With r2SCAN, we obtain for the (110) surface of ZrNi2Sn in Fm-3m (11.0 Å film) a WF of 4.07 eV.

Calculations on NbAu$_4$(100) in I4/m (thickness t = 9.6 Å) with MS-PBEl yield a WF of 4.94 eV.

With r2SCAN+rVV10, we obtain for Zr$_2$Co$_2$Sn(110) in Cmmm (thickness t = 14.9 Å) a WF of 3.58 eV.

With rev-vdW-DF2, we obtain for Sr$_2$Cu(010) in Pnma (thickness t = 8.6 Å) a WF of 2.77 eV.

With WC, we obtain for a slab cut parallel to the (0001) plane of Fe$_2$Al (~10 Å slab cut parallel to {111} of the cubic parent structure, with Co occupying the outermost Fe sites) a WF of 3.80 eV.

Calculations on a slab cut parallel to the (100) plane of Y$_5$P$_4$S (thickness ≈ 9 Å, indexed as {310} in the underlying cubic cell) with HSE03 yield a WF of 3.37 eV.

Calculations on the (101) surface of LaNi4Si2 in I4/mcm (10.3 Å film) with LDA yield a WF of 3.56 eV.

With r2SCAN, we obtain for Rh$_5$CuAl$_6$(001) in Immm (thickness t = 6.4 Å) a WF of 4.84 eV.